titanium vanadium carbide TiV<sub>2</sub>C<sub>2</sub>, (11-20) surface slab, about 7 Å thick (on the ordered crystal's own axes), with Mo for the outermost Ti by DFT (PBEsol) -> average nearest-neighbor distance 1.975 angstrom, thickness between the outermost atoms 5.983 angstrom, distance from a substituted site to the nearest host atom in the film 2.016 angstrom
orthorhombic ordered Cs<sub>0.75</sub>Rb<sub>0.25</sub>Br (Cmmm), tellurium-for-bromine substitution (next to 5 Cs and 1 Rb), 1 in 16 by HSEsol -> calculated largest energy gap near the Fermi level 2.518 eV, calculated E<sub>gap</sub> (HOMO-LUMO) 1.241 eV, net spin magnetic moment per cell 1 μ_B, largest atomic spin magnetic moment 0.790 μ_B
Cr2Mn3Al (P4/mmm), V substituting for Cr, 1 in 8 by r2SCAN meta-GGA (remark: doubtful: the cells may be in different spin or electronic states, so their differences needn't come from the stated change) -> average of the 8 shortest interatomic distances from the doping site 2.419 angstrom
ZrNbO4 (I41md) by SevenNet-0 (machine-learned potential) -> VRH shear modulus G 59.52 GPa, Hill Young's modulus E<sub>H</sub> 162.4 GPa, stiffness matrix element C11 346.5 GPa, stiffness matrix element C12 67.36 GPa, stiffness matrix element C13 164.5 GPa, stiffness matrix element C33 313.6 GPa
tetragonal intermetallic SrAu<sub>5</sub>Zn (I-4m2) by r2SCAN meta-GGA -> mean atomic volume 19.6 A^3/atom
(100)-oriented tetragonal intermetallic Co<sub>2</sub>AgCu surface (I4/mmm), 3.6 Å film by DFT (PBEsol) -> vacuum work function 4.63 eV
triclinic intermetallic Rh<sub>3</sub>Ga<sub>5</sub> (P-1), cadmium-for-gallium substitution (site 3 of 5), 1 in 20 by r2SCAN meta-GGA -> lattice constant a 4.990 angstrom, unit-cell edge length b 6.685 angstrom, c-axis length 7.902 angstrom, average of the 8 shortest interatomic distances from the doping site 2.755 angstrom, ΔV<sub>atom</sub>/V<sub>atom</sub> 0.846 %
scheelite SrWO<sub>4</sub> by DD-r2SCANH -> calculated largest energy gap near the Fermi level 7.596 eV, calculated E<sub>gap</sub> (HOMO-LUMO) 7.596 eV
hexagonal intermetallic PdAu<sub>3</sub>Cu<sub>2</sub>In<sub>3</sub> (P-62m), neutral boron in an interstitial position, 27-atom cell, from the pure elements by r2SCAN meta-GGA (remark: doubtful) -> defect formation energy 1.67 eV
(101)-oriented tetragonal Br2 Cl4 Rb2 Zr1 surface (I4/m), 6.0 Å film by HSE12 -> ionization energy 7.93 eV
monoclinic hafnium titanium nitride Hf<sub>2</sub>TiN<sub>2</sub> (C2/m) by r2SCAN-L -> density of states within about 0.4 eV of the Fermi energy 0.440 states/eV per atom
monoclinic Ge1 Si13 (Cm), phosphorus-for-silicon substitution (site 8 of 13), 3.85% P by r2SCAN meta-GGA -> lattice constant a 16.67 angstrom, unit-cell edge length b 3.877 angstrom, c-axis length 9.378 angstrom, average of the 4 shortest interatomic distances from the doping site 2.337 angstrom, ΔV<sub>atom</sub>/V<sub>atom</sub> -0.932 %
hexagonal scandium vanadium boride ScV<sub>3</sub>B<sub>8</sub> (P6/mmm), neutral vanadium on the scandium site, 48-atom cell by HSEsol -> density of states within about 0.4 eV of the Fermi energy 0.280 states/eV per atom
trigonal cesium sodium manganese hydride Cs<sub>2</sub>NaMnH<sub>6</sub> (P-3m1) by HSE06 hybrid DFT -> calculated E<sub>gap</sub> (HOMO-LUMO) 2.197 eV, largest atomic spin magnetic moment 1.627 μ_B
tetragonal ordered Mg<sub>0.4</sub>Zn<sub>0.6</sub>Te (I-4m2) by DFT-LDA -> calculated VBM–CBM gap 1.44 eV
cubic intermetallic Fe<sub>5</sub>Al<sub>3</sub> (Im-3m), neutral iron on the aluminum site, 32-atom cell by r2SCAN meta-GGA -> average outward displacement of the defect's nearest neighbors -0.032 angstrom, max. displacement of host atoms 0.082 angstrom
trigonal ordered Ta<sub>0.5</sub>Nb<sub>0.5</sub>W<sub>1.75</sub>Mo<sub>0.25</sub> (P3m1), neutral tungsten vacancy (next to 4 Ta and 4 W), 36-atom cell, from the pure elements by AM05 (remark: doubtful: it includes the strain energy of another functional's geometry) -> defect formation energy 4.42 eV
(11-20)-oriented trigonal intermetallic LaAu<sub>2</sub>ZnGa<sub>2</sub> surface (P-3m1), 4.4 Å film by r2SCAN+D3(BJ)-ATM -> vacuum work function 4.21 eV
LaNi4Ge2 (I4/mcm), (101) surface, 13.1 Å film by r2SCAN meta-GGA -> vacuum work function 3.56 eV
Ba4SeTe3 (Cmmm), Sb substituting for Se, 1 in 4 by r2SCAN meta-GGA -> substitutional energy 3.10 eV
(11-20)-oriented trigonal radium cadmium phosphide RaCd<sub>2</sub>P<sub>2</sub> surface (P-3m1), 4.4 Å film by BEEF-vdW -> calculated minimum direct energy gap 0.878 eV
monoclinic La1 O6 Sb1 Sr2 (P2<sub>1</sub>/c), neutral strontium vacancy, 40-atom cell, from the pure elements by SevenNet-0 (machine-learned potential) -> defect formation energy 7.03 eV
gallium aluminum germanide GaAlGe, (110) surface slab, about 11 Å thick (on the ordered crystal's own axes), with Cd for the outermost Al by HSE06 hybrid DFT (remark: doubtful: this k-mesh is coarse for a metal) -> vacuum work function 4.09 eV
(101)-oriented tetragonal barium indium aluminum telluride BaInAlTe<sub>4</sub> surface (P4/nbm), 8.1 Å film by DFT (PBEsol) -> ionization energy 5.17 eV
tetragonal Al2 B1 Ga1 N4 (I-4) by PET-MAD-S 1.6+D3(BJ) (machine-learned potential) -> stiffness matrix element C44 214.6 GPa, ν<sub>VRH</sub> 0.226, theoretical Vickers hardness (H<sub>v</sub>, empirical model) 23.24 GPa, longitudinal wave velocity of the polycrystalline aggregate 10.09 km s⁻¹, S-wave velocity of the polycrystalline material 6.002 km s⁻¹, Θ<sub>D</sub> (elastic) 942.2 K
Ru5Pt3 (C2/m) by DFT (PBEsol) -> density of states within about 0.4 eV of the Fermi energy 1.121 states/eV per atom
(100)-oriented orthorhombic Cl2 N2 O4 Pd1 Rb2 surface (Cmce), 7.6 Å film by r2SCAN meta-GGA -> ionization energy 5.18 eV
(11-20)-oriented trigonal cesium rubidium platinum carbide CsRbPtC<sub>2</sub> surface (P3m1), 5.5 Å film by DFT (PBEsol) -> surface energy per unit area 0.20 J/m^2
trigonal calcium yttrium palladium boride CaYPd<sub>8</sub>B<sub>2</sub> (P-31m), neutral palladium vacancy (12-fold site), 36-atom cell, from the pure elements by r2SCAN+rVV10 -> defect formation energy 1.76 eV
(100)-oriented tetragonal lanthanum nickel aluminum germanide La<sub>2</sub>NiAl<sub>4</sub>Ge<sub>2</sub> surface (I4/mmm), 6.3 Å film by PET-OMat-S (machine-learned potential) -> surface energy per unit area 0.97 J/m^2
La2PtCuGe4 (C2), K substituting for La (next to 4 Cu, 10 Ge and 1 Pt), 1 in 8 by DFT (PBEsol) -> density of states within about 0.4 eV of the Fermi energy 0.362 states/eV per atom
(100)-oriented orthorhombic intermetallic VIr<sub>5</sub> surface (Cmmm), 3.8 Å film by HSE12+SOC -> density of states within about 0.2 eV of the Fermi energy 0.864 states/eV per atom